{"compound": "Ca6HfSe5S3", "space_group": "Fmm2", "method": "PBEsol", "CBM effective mass [m_0]": 0.51}